{"formula": "amorphous InGaZnO4 (cooled at 270 K/ps)", "case": "Zn atom (bonded to 5 O; 2.54 Å from the defect) at interstitial H (charge -1; as a hydroxyl; nearest metals Ga at 2.3 Å, Ga at 2.3 Å, Zn at 2.4 Å, Zn at 2.5 Å and In at 3.2 Å)", "xc": "DFT (r2SCAN)", "remark": "not checked against measurements; a learned potential made the glass; metals trap two of the electrons, and in HSE06 such forms are almost never as stable as charge +1; includes a lasting rearrangement of the glass; without the cell's charged background, about 0.2 eV higher per unit of positive charge; with the core hole its sign may differ", "initial-state chemical shift of the Zn 1s binding energy from its mean in the defect-free film [eV]": 0.18, "initial-state Zn 1s core-level binding energy shift relative to the same atom in the defect-free structure [eV]": 0.56}